Calculated properties

According to DFT (r2SCAN), TiVRu2 (#225) has a modulus of elasticity in shear of 106 GPa and an E of 276 GPa. According to r2SCAN+U, La5Bi3O12 (#19) has a modulus of elasticity in shear of 33 GPa and an E of 86 GPa. According to DFT (PBEsol), Sr2Sc7Hf2In3C3O2 (#99) has a modulus of elasticity in shear of 52 GPa and an E of 128 GPa. At the r2SCAN+rVV10 level, ScGaHfSe4 (#11) shows a modulus of elasticity in shear of 22 GPa and an E of 54 GPa. At the DFT (r2SCAN) level, Be2Al5Si2As9 (#5) shows a modulus of elasticity in shear of 51 GPa and an E of 125 GPa. At the DFT (r2SCAN) level, ZnAl3GeN5 (#4) shows a modulus of elasticity in shear of 120 GPa and an E of 301 GPa. At the DFT (r2SCAN) level, Hf7AsO16 (#1) shows a modulus of elasticity in shear of 89 GPa and an E of 227 GPa. According to r2SCAN+rVV10, Cu2HgGeTe4 (#11) has a modulus of elasticity in shear of 18 GPa and an E of 46 GPa. According to DFT (r2SCAN), Y4Hf4N9 (#71) has a modulus of elasticity in shear of 120 GPa and an E of 296 GPa. According to DFT (r2SCAN), YZrN2 (#129) has a modulus of elasticity in shear of 150 GPa and an E of 362 GPa. According to r2SCAN+rVV10, RaGe3 (#194) has a modulus of elasticity in shear of 20 GPa and an E of 51 GPa. According to DFT (r2SCAN), Pb2TiOF6 (#12) has a modulus of elasticity in shear of 22 GPa and an E of 57 GPa. According to DFT (r2SCAN), Ca7Al4Ge6 (#38) has a modulus of elasticity in shear of 38 GPa and an E of 91 GPa. According to DFT (r2SCAN), CoAlGe (#62) has a modulus of elasticity in shear of 76 GPa and an E of 193 GPa. At the r2SCAN+rVV10 level, SnV2Br6 (#2) shows a modulus of elasticity in shear of 8 GPa and an E of 22 GPa. At the DFT (r2SCAN) level, Ba5Pt2Ga2O5 (#139) shows a modulus of elasticity in shear of 40 GPa and an E of 103 GPa.